formula; space group; system; theory; remark; result
tetragonal RuFe₂Ni (110) surface; P4/mmm; film thickness 6.3 Å; DFT-r2SCAN; doubtful: it includes the strain energy of another functional's geometry; γ_surf 2.19 J/m^2
hexagonal molybdenum mononitride; P6₃/mmc; neutral V_Mo center (site 2 of 2), 32-site supercell; PBE+U; -; average DOS within approximately ±0.4 eV of the Fermi level 0.379 states/eV per atom
monoclinic SnGe₂Sb₂Te₆; Cm; neutral Sbᵢ center, 33-site supercell; r²SCAN+rVV10; doubtful; average DOS within approximately ±0.4 eV of the Fermi level 0.363 states/eV per atom
rhombohedral In₂GaAl₂As₅ (11-20) surface; R3m; film thickness 4.1 Å; DFT-PBEsol; -; E_vac − E_VBM 5.38 eV
orthorhombic AuBeSb; Cmc2₁; -; TPSS; -; average DOS within approximately ±0.4 eV of the Fermi level 0.160 states/eV per atom
monoclinic Ti₄Mo₄C₅; Cm; Mg_Ti center (site 2 of 3), substitution level 1/8; DFT-PBE; -; "lattice parameter a 10.39 Å; lattice parameter b 6.127 Å; c 6.041 Å; doped-site bond distance d_avg, averaged over the 3 nearest neighbours 2.286 Å; atomic volume change ΔΩ/Ω0 0.835 %"
In2GaSb3; Imm2; -; PET-OMAD-S (machine-learned potential); -; lowest zone-center optical phonon frequency (negative if imaginary) 43.70 cm-1
rhombohedral WSSe; R3m; nanosheet, 3 monolayers; PBE+D3(BJ); doubtful; E_vac − E_VBM 5.60 eV